First-principles data

Crystal  Space group  Case  Method  Result
BaPt2Zn4  P4_2/mnm, #136  (100) facet, 7.9-Å-thick slab  HSE  work function 3.76 eV
Y2SnC  R-3m  (11-20) surface, 5.4 Å film  r2SCAN+D3(BJ)  density of states within about 0.2 eV of the Fermi level 0.373 states/eV per atom